Relaxed structures from a DFT study of the reaction Si-N + HBr → Si-Br + H-N of one molecule with one Si-N bond in silicon-rich hydrogenated amorphous silicon nitride (SiN:H) with 13% H (modelled as Si52N56H16)

They can include metastable forms, forms that only their symmetry keeps from distorting, and reference structures, such as a clean host or a free molecule. Many lattices were held, and may come from another functional. Learned potentials proposed many of the starting structures, and made any amorphous part.

A cell of the film after the reaction (1 Br, 17 H, 56 N and 52 Si atoms), relaxed in r2SCAN+rVV10:
126
Lattice="11.2671 -0.0066 -0.0688 -0.0067 11.2445 -0.048 -0.0685 -0.0476 11.0235" pbc="T T T"
H 11.121 4.208 0.081
Si 9.167 6.718 0.188
H 5.372 8.706 0.273
Si 2.091 0.072 0.598
N 2.821 1.608 0.607
N 4.843 5.895 0.591
Si 2.328 7.406 0.613
H 9.582 1.193 0.707
Si 3.49 4.767 0.738
N 7.72 5.96 0.745
H 0.643 0.194 0.78
Si 0.173 8.44 0.796
Si 8.158 1.147 0.982
H 10.192 10.837 1.246
N 7.503 2.687 1.369
N 2.242 5.81 1.36
N 5.093 0.745 1.516
N 10.066 7.57 1.478
N 3.568 8.17 1.719
N 4.097 3.585 1.915
Si 3.81 1.867 2.013
Si 4.754 6.968 1.956
N 2.414 10.528 2.045
H 0.08 3.878 2.084
N 10.432 10.78 2.237
N 7.756 0.17 2.324
Si 0.72 10.003 2.333
Si 7.281 5.972 2.41
N 6.307 7.406 2.422
Si 6.098 0.258 2.788
Si 3.61 9.516 2.84
Si 7.316 2.965 3.1
N 6.545 4.538 3.062
Si 2.458 5.914 3.076
Si 9.436 7.698 3.211
N 5.407 9.961 3.176
Si 9.009 10.689 3.161
Si 4.851 4.439 3.287
N 4.169 6.006 3.28
N 8.627 6.181 3.363
N 8.348 9.08 3.382
Si 0.43 3.864 3.514
Si 6.62 8.692 3.504
H 0.732 9.227 3.558
N 3.331 1.494 3.72
N 6.146 1.751 3.759
N 2.023 4.42 3.766
H 1.155 11.204 3.912
N 1.663 7.082 4.022
N 8.803 3.17 4.079
N 0.257 2.294 4.182
N 10.816 5.036 4.333
Si 1.674 1.255 4.393
Si 9.105 4.903 4.439
N 9.392 0.351 4.64
N 10.386 7.724 4.682
Si 4.756 2.017 4.754
N 4.5 3.723 4.816
Si 2.376 8.498 4.805
Si 9.96 1.969 4.899
Si 0.294 6.49 4.929
N 6.354 8.03 5.041
H 5.653 7.289 5.052
Si 2.873 4.226 5.269
N 1.109 9.398 5.719
H 8.52 5.201 5.763
Si 10.634 8.88 5.977
Si 9.053 10.634 5.993
N 1.793 1.062 6.1
N 3.381 7.78 6.11
N 7.256 10.476 6.071
H 7.644 1.753 6.261
N 5.084 1.339 6.355
Si 6.435 8.984 6.449
N 0.921 6.454 6.524
H 10.445 4.624 6.6
Si 2.678 6.231 6.583
N 10.263 2.055 6.711
Si 2.111 2.673 6.742
Si 1.673 10.7 6.715
Si 6.7 0.748 6.79
H 8.054 7.418 7.001
Si 4.172 8.87 7.218
N 3.211 10.309 7.433
Si 4.182 2.271 7.54
Si 10.675 3.548 7.544
N 7.459 8.082 7.501
N 10.334 8.124 7.623
Si 10.282 0.488 7.711
H 7.287 3.405 7.882
N 1.16 3.513 7.931
N 0.452 10.719 7.924
H 5.018 3.367 8.078
Si 0.404 7.062 8.052
N 2.949 5.881 8.283
H 5.737 5.925 8.623
N 1.569 8.18 8.636
N 4.282 8.234 8.841
N 3.341 1.464 8.862
N 9.612 3.977 8.898
N 9.131 10.666 8.937
Si 7.753 0.659 9.005
Si 8.151 3.028 9.042
Si 1.858 4.712 8.98
Si 3.437 11.016 8.985
Si 7.129 7.724 9.121
Si 9.645 8.866 9.085
Si 0.967 9.668 9.24
N 0.44 5.75 9.262
N 6.476 6.138 9.294
Si 2.912 7.34 9.316
Br 11.07 1.573 9.785
N 4.939 10.71 9.752
Si 5.413 9.037 9.879
H 9.534 10.905 9.861
N 8.62 7.819 9.964
Si 10.388 5.013 10.09
N 2.237 10.439 10.092
N 10.934 9.176 10.211
Si 3.48 2.401 10.286
N 2.846 4.002 10.279
N 5.22 2.3 10.461
N 7.225 0.431 10.666
Si 6.269 5.44 10.833
Si 5.54 0.654 10.891
Si 6.644 3.231 10.901

A cell of the film after the reaction (1 Br, 17 H, 56 N and 52 Si atoms), relaxed in r2SCAN+rVV10:
126
Lattice="11.4863 -0.1544 0.0192 -0.1547 11.3908 0.1011 0.0189 0.1016 11.1727" pbc="T T T"
N 4.747 5.655 0.241
Si 7.382 6.966 0.187
Si 5.038 3.908 0.451
Si 2.113 3.296 0.562
H 7.683 5.616 0.691
N 8.923 10.536 0.761
Si 0.831 10.104 0.899
H 4.131 10.35 0.896
N 1.54 1.694 0.957
N -0.069 6.757 1.025
Si 4.724 7.206 1.09
Si 9.394 8.967 1.259
N 6.361 7.633 1.441
N 7.894 1.589 1.556
Si 10.415 5.295 1.699
N 11.056 9.083 1.687
Si 7.869 11.287 1.898
N 4.785 3.495 2.116
N 2.041 4.003 2.099
Si 4.781 10.811 2.144
N 6.455 10.338 2.153
Si 0.336 7.826 2.319
N 1.751 10.702 2.286
H 7.684 3.857 2.408
Si 1.83 0.989 2.588
H 8.221 5.477 2.572
Si 4.805 1.777 2.663
N 8.62 8.503 2.716
Si 6.905 8.728 2.684
N 9.157 5.797 2.804
N 1.98 8.05 2.75
Si 0.527 4.282 2.887
Si 3.52 4.522 2.872
Si 3.39 6.951 2.891
Si 7.722 2.549 3.058
H 8.583 11.059 3.183
H 9.334 0.872 3.526
N 3.274 1.467 3.534
Si 2.279 9.625 3.51
N 4.012 9.912 3.514
N 6.269 1.783 3.618
Si 9.313 7.247 3.727
N 11.039 7.264 3.786
N 0.592 1.091 3.895
N 9.298 1.858 3.857
Si 11.079 2.368 4.088
N 1.148 5.008 4.35
N 6.401 8.584 4.319
N 4.028 7.339 4.444
H 6.526 6.089 4.663
Si 4.773 8.906 4.686
H 8.992 1.816 4.84
Si 2.671 4.12 4.939
Si 0.404 6.461 4.907
H 5.964 10.934 5.033
Si 6.19 1.003 5.11
N 1.399 9.938 5.062
Br 7.739 3.905 5.249
Si 0.905 0.115 5.344
Si 3.208 1.847 5.28
N 8.675 7.435 5.335
Si 6.967 7.293 5.376
N 10.995 2.874 5.737
N 1.63 7.322 5.69
H 7.436 1.184 5.875
N 4.807 1.589 5.937
Si 3.28 6.758 5.871
N 10.688 5.939 6.094
N 3.169 5.079 6.241
N 2.138 0.906 6.304
N 10.965 0.007 6.434
Si 1.133 8.768 6.395
N 4.581 9.224 6.391
Si 11.209 4.405 6.678
Si 9.806 7.329 6.66
H 4.954 10.106 6.735
N 10.905 8.661 6.847
Si 10.813 1.661 6.942
N 6.399 7.236 7.051
Si 4.722 7.736 7.305
Si 1.889 5.177 7.428
H 8.14 4.412 7.545
Si 5.045 1.509 7.646
H 7.733 0.066 7.701
H 10.336 4.227 7.833
Si 10.777 10.122 7.832
H 5.211 0.082 8.034
Si 2.058 1.363 8.016
N 1.909 8.772 8.004
N 9.532 1.947 8.065
N 0.557 2.198 8.089
N 6.493 2.303 8.19
N 8.992 7.333 8.213
N 3.594 2.166 8.267
N 7.627 4.847 8.313
Si 7.442 6.567 8.308
Si 7.936 1.345 8.402
Si 2.318 7.145 8.593
N 2.148 4.294 8.878
N 4.954 4.615 8.937
N 4.065 7.313 8.903
Si 6.464 3.817 9.022
Si 1.264 9.98 9.103
Si 3.611 3.571 9.232
N 9.593 10.025 9.187
Si 10.805 2.31 9.271
N 1.927 0.237 9.388
Si 9.635 8.236 9.599
Si 5.026 6.174 9.755
N 6.632 6.853 9.8
N 1.25 6.511 9.883
N 11 3.826 10.033
N 8.125 1.079 10.095
Si 1.09 4.757 10.142
H 9.035 5.38 10.262
N 10.832 1.014 10.393
Si 9.303 11.327 10.415
Si 0.229 7.654 10.622
N 1.169 9.162 10.678
N 6.52 3.431 10.785
Si 0.952 0.719 10.856
N 3.659 3.261 10.921
Si 9.597 4.236 11.01
N 8.795 8.054 11.116
Si 7.923 2.451 11.194
H 4.168 8.218 11.244
